{"formula": "bare W(100)", "case": "one impact of a neutral 15 eV He atom, incident along the normal, on a line that passes 0.42 Å from W at the top and 1.76 Å from W 1.5 Å below the top, slab at 0 K, at the moment of the greatest force on the projectile", "xc": "PBEsol on r2SCAN geometries", "remark": "not checked against measurements; one trajectory, not a mean", "potential energy with respect to the substrate at rest and the projectile at infinite separation [eV]": 12.77}
{"formula": "bare Pt(111)", "case": "one impact of a neutral 6.8 eV Xe atom, incident at 30° from the normal, on a line that passes 1.91 Å from Pt at the top and 0.58 Å from Pt at the top, slab at 0 K, at the moment of the greatest force on the projectile", "xc": "RPBE on r2SCAN geometries", "remark": "not checked against measurements; one trajectory, not a mean", "potential energy with respect to the substrate at rest and the projectile at infinite separation [eV]": 4.61}